DFT results

SnK2H2S3 [P1, no. 1]
functional: r2SCAN+rVV10
formation enthalpy: -0.78 eV atom⁻¹

K16O9 [Immm, no. 71]
functional: DFT (r2SCAN)
formation enthalpy: -1.15 eV atom⁻¹